First-principles data

Si (P6_3/mmc, no. 194), hexagonal-diamond structure, in shear on (10-10) along [-12-10], other stresses relaxed | RPBE | true shear stress (at 21% shear strain): 9.40 GPa | true shear stress (at 24.5% shear strain): 9.50 GPa | true shear stress (at 28% shear strain): 9.19 GPa